DFT results

[rev-vdW-DF2] reaction CoCp(CO)2* → CoCp(CO)* + CO* on Co/Si-terminated CoSi(100) precovered with 20.5 Co per nm², supercell area of 1.56 nm² (remark: this method missed its lab check on clean surfaces' barriers; no saddle was found on the path; it binds differently on the clean surface): energy of the proposed path's top less that on the clean surface, both relative to the gas = -1.34 eV
[RPBE//rev-vdW-DF2] the reaction Ni(iPr-dad)2* → Ni(iPr-dad)* + iPr-dad* on Al/Ni-terminated NiAl(110) precovered with 12.2 Al per nm², 1.64 nm² cell, iPr-dad: 1,4-diisopropyl-1,4-diazabutadiene (remark: the barrier may be too high, as the path starts above the reactants' lowest state; no saddle was found on the path; it binds differently on the clean surface; the clean surface's value is doubtful): energy of the proposed path's top less that on the clean surface, both relative to the gas = 0.59 eV